Simulation summary

ordered W₀.₅Mo₀.₅S₂ (P6̄m2, #187), Bi-on-Mo substitution, 1 in 4 by MACE-MPA-0 (machine-learned potential) (remark: doubtful: it includes the strain energy of another functional's geometry) -> substitution energy 6.3 eV
Ba2CoWO6 (Fm-3m), Cu substituting for Co, 1 in 4 by PBEsol -> substitution energy 0.8 eV
ordered Hf₀.₅Zr₀.₅N (P4/mmm, #123), Ta-on-Zr substitution, under -0.8% of biaxial strain in the (001) plane, 1 in 8 by LDA (remark: doubtful: it includes the strain energy of another functional's geometry) -> substitution energy 1.7 eV
ClKO₃ phase II, Ba-on-K substitution, 1 in 7 by r2SCAN (remark: doubtful: it includes the strain energy of another functional's geometry) -> substitution energy 0.4 eV
B₂C₃Th₃ (P2/m, #10), Ga-on-B substitution, 1 in 8 by PBEsol -> substitution energy 0.9 eV
As₄GeSiZn₂ (I4̄, #82), Al-on-Si substitution, 1 in 4 by PET-OMat-S (machine-learned potential) -> substitution energy -0.4 eV
CGe₂Si₄ (Cm, #8), Mg-on-Si substitution (site 1 of 8), 1 in 16 by LDA (remark: doubtful) -> substitution energy 1.6 eV
Pb₃S₂Se (I4/mmm, #139), Cl-on-S substitution, 1 in 10 by r2SCAN+rVV10+SOC (remark: doubtful: it includes the strain energy of another functional's geometry) -> substitution energy -0.5 eV
Cl₃K₂Na (P3̄m1, #164), S-on-Cl substitution (next to 6 K), 1 in 12 by PBEsol -> substitution energy 3.6 eV
OZn (F4̄3m, #216), In-on-Zn substitution, 1 in 16 by PBEsol (remark: doubtful) -> substitution energy 0.6 eV
Sn2PtS6 (P-3m1), N substituting for S (site 1 of 3), 1 in 24 by SevenNet-l3i5+D3(BJ) (machine-learned potential) -> substitution energy 3.1 eV
Ni₂Th (Fd3̄m, #227), Au-on-Ni substitution, 1 in 16 by vdW-DF-cx (remark: doubtful: it includes the strain energy of another functional's geometry) -> substitution energy 0.1 eV
ordered Ga₀.₅Al₀.₅N (Cm, #8), Cd-on-Al substitution (site 2 of 3), 1 in 9 by WC (remark: doubtful: it includes the strain energy of another functional's geometry) -> substitution energy 5.6 eV
GaAl3Sb4 (R3m), Pb substituting for Ga, 1 in 4 by PET-OMat-S (machine-learned potential) -> substitution energy 1.0 eV
fcc Pd, Ni on a lattice site, 1 in 27 by optB88-vdW (remark: doubtful: it includes the strain energy of another functional's geometry) -> substitution energy 0.2 eV
CdTe (I4̄m2, #119), Au-on-Cd substitution, under +0.75% of biaxial strain in the (001) plane, 1 in 16 by PBEsol -> substitution energy 1.4 eV
Al₂As₆Ga₅P (Cm, #8), Sb-on-As substitution (site 5 of 6), 1 in 18 by PET-OMat-S (machine-learned potential) -> substitution energy 0.6 eV
C₂HfTa (R3̄m, #166), Cl-on-C substitution, 1 in 14 by PET-MAD-S 1.6 (machine-learned potential) -> substitution energy 1.4 eV
ordered Sn₀.₂₅Ge₀.₇₅ (Fmm2, #42), As-on-Sn substitution, 1 in 8 by PET-OMAD-S (machine-learned potential) -> substitution energy 0.2 eV
AlLi (I4₁/amd, #141), Mg-on-Li substitution, under -0.75% of biaxial strain in the (001) plane, 1 in 16 by r2SCAN (remark: doubtful: it includes the strain energy of another functional's geometry) -> substitution energy 0.9 eV
lautite (CuAsS) (Pnma), Al substituting for As, 1 in 8 by PET-OMat-S (machine-learned potential) -> substitution energy -0.3 eV
CoNi₃Si₈ (Pm3̄m, #221), Al-on-Ni substitution, 1 in 6 by PBEsol -> substitution energy 3.4 eV
ordered Mo₀.₈₇₅W₀.₁₂₅ (Im3̄m, #229), Au-on-W substitution, 1 in 4 by PBEsol -> substitution energy 1.3 eV
As₂In₃Sb (P1, #1), Si-on-In substitution (site 6 of 6), 1 in 12 by PBEsol (remark: doubtful) -> substitution energy 0.9 eV
ordered RuGe₀.₂₅Si₀.₇₅ (R3, #146), In-on-Ge substitution, 1 in 4 by SevenNet-0 (machine-learned potential) -> substitution energy 0.9 eV
SSeZr (P6̄m2, #187), Sb-on-Se substitution, 1 in 8 by PBE+D3(BJ) -> substitution energy 1.9 eV
Cl₄PtRb₂ (P4/mmm, #123), Pd-on-Pt substitution, 1 in 4 by PBEsol -> substitution energy -0.3 eV
CSi₃ (Pm, #6), As-on-Si substitution (site 9 of 9), 1 in 18 by r2SCAN (remark: doubtful: it includes the strain energy of another functional's geometry) -> substitution energy 1.2 eV
ordered Ge₀.₂Si₀.₈ (Cm, #8), As-on-Ge substitution (site 2 of 2), 1 in 6 by r2SCAN -> substitution energy 0.6 eV
willemite-II N₄Si₃, In-on-Si substitution, 1 in 12 by PBE -> substitution energy 4.7 eV
β-Ge3N4 (P63/m), S substituting for N (site 1 of 2), 1 in 16 by MACE-MPA-0 (machine-learned potential) -> substitution energy 1.7 eV
Al₄CuRu (P4/nmm, #129), Pt-on-Ru substitution, 1 in 4 by r2SCAN -> substitution energy -1.8 eV